DFT results

Q: What does DFT-LDA give for a sheet of WMoTe4 (space group Pmma) (1 layer)?
A: The mean electron mass is 0.45 electron masses.

Q: What does DFT (PBE) give for ScInAlN₃ (space group P3m1, #156)?
A: The mean electron mass is 0.53 electron masses.